First-principles data

tetragonal NbRhPtCu (space group I-4m2); r2SCAN+SOC; formation energy: -0.5 eV per atom